First-principles data

Within PBEsol+DMFT at 600 K with a fixed double counting, Mn3Al2Si4 in C2, no. 5 (double counting: fixed, kelvin: 600) is found to have a spectral weight on magnetic ions normalised to the total at the poorer edge of the DMFT energy gap, assigned 0 if there is no gap or a broad band sets it of 0.0 % and a site-averaged persistent magnetic moment μ_Mn in DMFT of 0.4 μB.

Within HSEsol, NaTm2AgTe4 in C2/m is found to have a crystal density of 7.10 g/cc and an energy relative to competing phases of 44 meV per atom.

Within r²SCAN, SrCuIO6 in R3, no. 146 (remark: the magnetic order is undecided) is found to have a maximum local moment m_max of 1.01 μB, a magnetic polarization J of 0.00 T and a min(E_non-FM) − E_FM of 0.0 meV per magnetic atom.

Within r2SCAN+rVV10, CuNb4C2S4 in P3m1 is found to have a calculated band-gap energy of 0.0 eV.

LaCuSiS4 in Ama2 was studied in r²SCAN, where its crystal density equals 3.96 g/cc, its energy relative to competing phases equals 17 meV per atom and its cohesive energy (E_coh) equals 4.81 eV/atom.

Within r²SCAN, YReMn in Imma is found to have a crystal density of 9.99 g/cc, a cohesive energy (E_coh) of 5.09 eV/atom and a D(E_F) of 0.65 per eV per atom.

Within r2SCAN+U+rVV10, Rb2MnCl5 in P4/mmm, no. 123 is found to have a current spin polarization along the optimal direction of 0.0 %, a largest altermagnetic band splitting of 0.00 eV and a mean altermagnetic band splitting of 0.000 eV.

Within GGA-PBE, YCo2 in P4/nmm, no. 129 is found to have a net magnetic moment μ of 0.8 μB per atom. As measured, YCo2 (amorphous) has a saturation moment per atom of 1.07 μB (per Co atom, extrapolated to 0 K).